1. Pd9AgSn2 (P4/mmm, tetragonal): GGA-PBEsol density of electronic states g(E) within roughly 0.4 eV on either side of the Fermi level 0.782 states/eV per atom
2. MgAu7Al2 (Fmmm), Li substituting for Au (11-fold site), 1 in 21: HSE06 (remark: doubtful: it includes the strain energy of another functional's geometry) ΔE_sub -0.21 eV
3. Hf3ZrO (P1, triclinic), neutral O_i center, 30-atom host supercell: GGA-PBEsol density of electronic states g(E) within roughly 0.4 eV on either side of the Fermi level 0.598 states/eV per atom
4. Zr4Ru7Ge6 (Im-3m, cubic), Sb_Ge center, 1-in-12 replacement: r²SCAN density of electronic states g(E) within roughly 0.4 eV on either side of the Fermi level 0.503 states/eV per atom
5. strontium selenite (P2_1/m, monoclinic): GGA-PBEsol formation enthalpy -1.95 eV per atom [experimental value: SrSeO3 (phase not stated): formation enthalpy -250.4 kcal/mol (298 K)]
6. RaAgSF (P4/nmm, tetragonal), Zn_Ag center, 1-in-8 replacement: N12 ΔE_sub 0.55 eV
7. YNi3Si2 (P6/mmm, hexagonal): HSE06 calculated energy gap 0.00 eV
8. cubic uranium(III) nitride: r²SCAN (remark: doubtful) Hill shear modulus 66.47 GPa, aggregate Young's modulus Y (VRH) 179.3 GPa, C11 360.3 GPa, C12 116.7 GPa, C44 43.25 GPa, VRH Poisson's ratio 0.349 [experimental value: shear modulus 97 GPa, Young's modulus 265 GPa (cubic, 300 to 700 K), Poisson's ratio 0.26]
9. yttrium disilicide (P6/mmm, hexagonal): v2-sregTM density of electronic states g(E) within roughly 0.4 eV on either side of the Fermi level 0.521 states/eV per atom
10. Fr4Zn2Cd2SbAs3 (Imm2): HSE06 formation enthalpy -0.39 eV per atom
11. MgGaAlO4 (Cm), Pb substituting for Al (6-fold site), 1 in 8: HSE06 ΔE_sub 7.94 eV
12. SrAgCu, (11-20)-oriented slab, t ≈ 11 Å, outermost Ag atoms replaced with Au: BLYP (remark: doubtful) density of electronic states g(E) within roughly 0.2 eV on either side of the Fermi level 0.376 states/eV per atom
13. Cs3K2RbS6 (Imm2, orthorhombic): r²SCAN Hill shear modulus 3.94 GPa, aggregate Young's modulus Y (VRH) 10.79 GPa, formation energy referenced to the Imm2 phases of CsRbS2 and CsKS2 -0.164 meV/atom, VRH Poisson's ratio 0.368, aggregate compressional wave velocity V_P 2.672 km s⁻¹, transverse elastic wave velocity in the polycrystal 1.219 km s⁻¹
14. discandium carbide (P-3m1, trigonal), Ta_Sc center, 1-in-18 replacement: r²SCAN unit-cell parameter a 3.309 Å, lattice parameter c 5.595 Å, mean dopant-site bond length (CN = 3) 2.097 Å, relative change in mean atomic volume -1.966 %
15. KLiO (Cmce, orthorhombic): HSE06 calculated lowest direct band-gap energy E_dir 4.007 eV
16. ilmenite-type zinc metagermanate (R-3, rhombohedral), Pb_Zn center, 1-in-8 replacement: WC calculated widest gap in the density of states around E_F 1.413 eV, calculated energy of the lowest unoccupied state relative to the highest occupied state 1.413 eV